We ran r²SCAN on Al1 C2 Lu1 Nb2 (space group P6₃/mmc, #194) and found that its density is 7.84 g/cm³, its energy above competing phases is 47 meV/atom, its cohesive energy is 6.62 eV/atom and its states at Fermi level is 0.27 per eV per atom.
When H1 Li1 Rh1 (space group P4/mmm, #123) is calculated with vdW-DF-cx, the density is 6.31 g/cm³ and the states at Fermi level is 0.716 per eV per atom.
We ran PBEsol on Hg1 Pb1 Tb1 Tl5 (space group Immm, #71) and found that its volume is 26.8 Å³ per atom.
When Ag2 Na1 P1 S4 (space group I4̄2m, #121) is calculated with DD-r2SCANH with spin-orbit coupling, the calculated band gap is 3.27 eV.
We ran r²SCAN on Y2ZnN2S (space group R3m) and found that its volume is 16.1 Å³ per atom.
We ran G₀W₀@r2SCAN on calcium cyanamide (space group R3̄m, #166) and found that its least direct gap by G0W0 from r2SCAN is 6.60 eV and its excess of the least direct gap over the band gap by G0W0 from r2SCAN is 0.68 eV.
When InCl (space group Cmcm) is calculated with a calculation of masses (PBEsol's bands fitted to HSE06's, without spin-orbit coupling), the assured density-of-states mass of the electrons in HSE06 is 0.47 mₑ.
When Cs2TeF6 (space group Fm-3m) is calculated with r2SCAN+rVV10, the net moment is 0.00 μB per atom.
When Br2 Ge1 La2 (space group R3̄m, #166) (temperature: 300) is calculated with r2SCAN+D4, the share of the heat-carrying phonons' scattering that is by four-phonon collisions at 300 K by the Boltzmann equation in r2SCAN is 11 % and the free path beyond which half of the heat is carried at 300 K by the Boltzmann equation in r2SCAN is 34.1 nm.
When H2 N2 Ti3 (space group R3̄m, #166) is calculated with r²SCAN, the volume is 8.4 Å³ per atom.
When RhIrS3 (space group P2/c) is calculated with r²SCAN, the energy of formation is -0.57 eV per atom.
When Al1 Be1 C2 Th1 (space group P3m1, #156) (wavelength: 633, thickness: 10) is calculated with r²SCAN, the chroma C* is 5, the share of sunlight that a flat surface absorbs is 58 %, the transmittance of daylight through a film 10 nm thick is 36 %, the width of the hyperbolic range of photon energy is 0.50 eV and the contrast of the reflectance between polarisations at 633 nm is 10 points.